Computed values

r2SCAN+rVV10 gives Ca and Ge co-doped wurtzite GaN (25% and 25% of cation sites, respectively) (stress-free, one quasi-random Ga24Ca12Ge12N48 cell) a ρ of 5.072 g/cm³, an effective polar phonon frequency perpendicular to the c axis of 459 cm-1 and an effective polar phonon frequency for E ∥ c of 456 cm-1.
r2SCAN+rVV10 gives the monoclinic P21/c phase of HfO2 with 12.5% of its cations replaced by Si plane by plane in adjacent cation planes normal to a of the polar phase (stress-free, Hf28Si4O64 cell) an average low-frequency dielectric constant at constant strain of 17.4, a lowest principal static κ at fixed strain of 14.2, a middle eigenvalue of the static dielectric tensor at fixed strain of 18.5 and a highest principal static k value at fixed strain of 19.7.
r2SCAN-D4//PBE0-D3(BJ) predicts that the gas-phase reaction HfCl3(O2CH) → HfHCl3 + CO2 (remark: not checked against measurements) has a ΔH_rxn at 298 K of 175.0 kJ/mol.
r2SCAN+rVV10 predicts that a C atom (bonded to 3 H and Si; one of 3 alike) of intact adsorbed SiMe3(NMe2) on bare Si(100), with buckled dimers (p(2×2)) (coverage 0.85 per nm²) has a C-H bond distance of 1.09 angstrom, a C-Si bond distance of 1.86 angstrom and a height above the topmost non-hydrogen atom of the adsorbate-free surface of 2.8 angstrom.
HSE06 + transition-state theory with r2SCAN prefactors gives interstitial hydrogen in amorphous gallium zinc oxide (Ga:Zn = 1:5) (150-atom sample no. 4) (remark: a learned potential made the glass; the activation energy is too high, to judge by measurements) a log10 diffusion coefficient (cm²/s) of the defect with charge +1 at T = 100 °C of -15.5, a log10 diffusion coefficient (cm²/s) of the defect with charge +1 at T = 200 °C of -12.6, a log10 diffusion coefficient (cm²/s) of the defect with charge +1 at T = 300 °C of -10.6 and a log10 diffusion coefficient (cm²/s) of the defect with charge +1 at T = 400 °C of -9.3.
DFT-HSE06 gives a single N-for-O substitution in an amorphous oxide with cation composition In:Ga:Zn = 2:1:3 (at an O site originally bonded to Zn at 1.98 Å, Zn at 2.08 Å, In at 2.17 Å, In at 2.22 Å) (remark: a learned potential made the glass; not checked against measurements, and a related check on crystals missed; the RPA puts such levels lower in energy; one site in one model) a charge-state transition level (+1/-1) under the CBM of 0.82 eV.
r2SCAN with HSE06 band edges gives Mo on Y's site in cubic Y2O3 in Ia-3 (on the 8a site with 6 O neighbours at a mean 2.28 Å, with the pure elements as reservoirs) (remark: not checked against measurements) a defect formation energy E^f for a mid-gap Fermi level of 5.30 eV and a most stable charge state with the Fermi level at midgap of 1 e.
ωB97M-V//ωB97X-D3(BJ) gives the gas-phase dissociation Ir(acac)(CO)⁻ → Ir(acac)⁻ + CO (acac: acetylacetonato) (remark: not checked against measurements; far from the other functionals; a ground state's spin is unsure) a dissociation energy (T = 0 K) of 3.74 eV.
HSE06 on r2SCAN geometries predicts that an O atom (bonded to 1 In and 2 Zn; 3.08 Å from the defect) at an O vacancy (charge 0; the missing O was bonded to 3 In; nearest metals In at 1.8 Å, In at 1.9 Å, In at 2.5 Å, In at 3.2 Å and Zn at 3.5 Å) in amorphous In-Ga-Zn oxide (In:Ga:Zn = 2:1:2) (remark: such values missed their lab check; a learned potential made the glass) has a C_Q(¹⁷O) of 5.02 MHz.
transition-state theory on r2SCAN+rVV10 predicts that the reaction Si-N + NH3 → Si-NH2 + H-N of one molecule with one Si-N bond in amorphous SiOCN with 11% H (modelled as Si40O40N18C10H14) (at one 1.8 Å bond picked for a low transition state, with the attacked Si bonded to 1 O, 2 N and 1 C, and the leaving N to 3 Si at angles of 111° and 131° to the bond) (remark: not checked against measurements; the glass is a bond-switching model; other bonds change too; may be several orders of magnitude too high; includes the molecule's move from another atom, where it may react more easily; rough, as the saddle's unstable mode wasn't resolved; no tunnelling or back reaction) has a log10 rate coefficient (s⁻¹, molecule already at the bond, 25 °C) of 0.4.
scalar-relativistic r2SCAN gives an isolated system of one neutral boron atom and one neutral nickel atom (lowest electronic state found, head-on collision, by centre-of-mass energy) (remark: not checked against measurements) a distance of closest approach r0 at E = 1000 eV of 0.3178 angstrom and a distance of closest approach r0 at E = 3000 eV of 0.1959 angstrom.
optB88-vdW//rev-vdW-DF2 gives ring cleavage of surface-bound cyclo[CCHCHCHCH] to give the open-chain species CHCHCHCHC* on Ni(111) (remark: not checked against measurements) a ΔrE for separately adsorbed species of -0.23 eV.
optB88-vdW//rev-vdW-DF2 gives the reaction AlH(CH3)2* → Al(CH3)2* + H* on Al/Rh-terminated RhAl(110) (remark: this method puts whole depositions too far uphill; a bond is so stretched that an adsorbate may be little more than its pieces) a ΔrE for separately adsorbed species of 0.12 eV.
DFT-r2SCAN gives an O atom (neighbours Ga at 1.84 Å (which has 4 O), Ga at 1.86 Å (3 O), Zn at 1.95 Å (4 O); 3.28 Å from the defect) at an O vacancy (charge +1; the missing O was bonded to 2 Ga and 1 Zn; nearest metals Ga at 1.9 Å, Zn at 2.0 Å, Ga at 2.2 Å, Ga at 3.2 Å and Ga at 3.5 Å) in non-crystalline Ga-Zn oxide of metal composition Ga:Zn = 2:1 (remark: a learned potential made the glass; this form is never the stable one in HSE06) an atomic s spin population ρs in the PAW sphere of 0.005 electrons and a p-projected spin density integrated over the atomic PAW sphere of 0.042 electrons.
optB88-vdW//r2SCAN+rVV10 gives Mo(CO)6 adsorbed on a full inhibitor layer of HCOOH (bound by HCOOH + NH2* → CHO2* + NH3; 4.3 per nm²) on amorphous Si3N4 with surface densities of 4.3 NH2 and 4.3 NH per nm² (1.16 nm² cell) (remark: not checked against measurements; one patch of a glass that a learned potential made; the slab has a lower form) a ΔE_ads for the molecularly adsorbed state (negative = stable) of -0.71 eV.
r2SCAN ΔSCF predicts that an O atom (bonded to 2 Hf at 2.03 to 2.08 Å and 1 W at 2.04 Å; 2.1 Å into the orthorhombic Hf0.5Zr0.5O2 from the electrode's outer plane that the polarization points towards) in a stack of W(001)/o-Hf0.5Zr0.5O2/W(001) capacitor (remark: atoms' shifts narrowly missed their lab check; one small model of the interface; the shift's zero is unsure by a few tenths of an eV) has an O 1s binding energy minus its mean in orthorhombic Hf0.5Zr0.5O2 at a distance of 3 to 5.5 Å from the metal of -0.19 eV.